Computed values

Hf2V3Ru (space group R-3m); r2SCAN meta-GGA; formation energy: -0.33 eV/atom